First-principles data

Crystal, Case, Method, Ge-Ge distance (bond to the leaving group) [Å]
Ge(SiH3)2(OH)-GeH3 (solvent: water), "bond at the dash intact, prior to any attack", B3LYP-D4/C-PCM, 2.450